DFT results

We ran r²SCAN+rVV10 on Tl3Tb2YS6 (C2/m) and found that its ΔHf is -1.74 eV per atom. We ran r²SCAN+rVV10 on tetragonal La2NiSb4 (No. 115) and found that its average Bader volume per La atom is 22.9 Å³, its average Bader volume per Ni atom is 15.2 Å³ and its average Bader volume per Sb atom is 32.6 Å³. We ran r²SCAN+rVV10 on rhombohedral Mg3Al2Se6 (No. 146) and found that its me* (∥ ab) is 0.27 m0 and its electron effective mass along [001] is 0.24 m0. When tetragonal Co2VIn (No. 123) is calculated with DFT (r2SCAN), the Co 3d electron count per atom (filled states) is 7.8, the mean energy of the filled cobalt 3d states measured from the Fermi level is -2.61 eV, the V 3d electron count per atom (filled states) is 3.9, the mean energy of the filled vanadium 3d states measured from the Fermi level is -2.51 eV, the In 5s electron count per atom (filled states) is 1.1 and the mean energy of the filled indium 5s states measured from the Fermi level is -6.96 eV.